With r2SCAN meta-GGA, we obtain for ordered Ga$_{1.5}$Al$_{0.5}$O$_{3}$ in Pna2$_{1}$ a hydrogenic donor binding energy of 26.80 meV, a donor Bohr radius of 19.0 Å and an ε$_{static}$ (point-charge screening) of 14.0. Calculations on wurtzite OZn in P6$_{3}$mc with r2SCAN meta-GGA yield a hydrogenic donor binding energy of 35.69 meV, a donor Bohr radius of 21.8 Å and an ε$_{static}$ (point-charge screening) of 9.2. Calculations on Ge$_{2}$Li$_{6}$O$_{9}$Sn in C2 with r2SCAN meta-GGA yield a hydrogenic donor binding energy of 48.19 meV, a donor Bohr radius of 10.3 Å and an ε$_{static}$ (point-charge screening) of 14.4. With r2SCAN meta-GGA, we obtain for spinel CdIn2O4 in Fd-3m a hydrogenic donor binding energy of 29.67 meV, a donor Bohr radius of 23.4 Å and an ε$_{static}$ (point-charge screening) of 10.3. Calculations on AsGaOSr in P6$_{3}$mc with r2SCAN meta-GGA yield a hydrogenic donor binding energy of 16.85 meV, a donor Bohr radius of 33.3 Å and an ε$_{static}$ (point-charge screening) of 12.2. With r2SCAN meta-GGA, we obtain for LuNaO$_{2}$ in P6$_{3}$/mmc a hydrogenic donor binding energy of 43.96 meV, a donor Bohr radius of 12.2 Å and an ε$_{static}$ (point-charge screening) of 13.3. With r2SCAN meta-GGA, we obtain for GaHO$_{2}$ in P2$_{1}$2$_{1}$2$_{1}$ a hydrogenic donor binding energy of 36.44 meV, a donor Bohr radius of 16.2 Å and an ε$_{static}$ (point-charge screening) of 12.1. With r2SCAN meta-GGA, we obtain for Cd$_{3}$O$_{5}$Si in P4/nmm a hydrogenic donor binding energy of 22.04 meV, a donor Bohr radius of 21.4 Å and an ε$_{static}$ (point-charge screening) of 15.3. With r2SCAN meta-GGA, we obtain for AsCaO$_{6}$Sb in P312 a hydrogenic donor binding energy of 94.54 meV, a donor Bohr radius of 8.2 Å and an ε$_{static}$ (point-charge screening) of 9.4. With r2SCAN meta-GGA, we obtain for BGe$_{3}$H$_{4}$NO$_{8}$ in P$\bar{1}$ a hydrogenic donor binding energy of 225.02 meV, a donor Bohr radius of 5.2 Å and an ε$_{static}$ (point-charge screening) of 6.5. With r2SCAN meta-GGA, we obtain for As$_{2}$O$_{13}$Pb$_{8}$ in C2/m a hydrogenic donor binding energy of 13.09 meV, a donor Bohr radius of 24.4 Å and an ε$_{static}$ (point-charge screening) of 22.7. With r2SCAN meta-GGA, we obtain for ordered Mg$_{0.8}$Cd$_{0.2}$O in C2/m a hydrogenic donor binding energy of 38.62 meV, a donor Bohr radius of 14.4 Å and an ε$_{static}$ (point-charge screening) of 12.8. With r2SCAN meta-GGA, we obtain for ScInSb2O8 in C2/c a hydrogenic donor binding energy of 34.10 meV, a donor Bohr radius of 16.1 Å and an ε$_{static}$ (point-charge screening) of 13.0. With r2SCAN meta-GGA, we obtain for ZrSnO4 in P2/c a hydrogenic donor binding energy of 57.70 meV, a donor Bohr radius of 6.8 Å and an ε$_{static}$ (point-charge screening) of 18.2. Calculations on LiBaH3 in Pm-3m with r2SCAN meta-GGA yield a hydrogenic donor binding energy of 36.59 meV, a donor Bohr radius of 14.2 Å and an ε$_{static}$ (point-charge screening) of 13.8. Calculations on ordered Mg$_{0.25}$Zn$_{1.75}$CO$_{4}$ in Pm with r2SCAN meta-GGA yield a hydrogenic donor binding energy of 60.86 meV, a donor Bohr radius of 10.3 Å and an ε$_{static}$ (point-charge screening) of 11.6.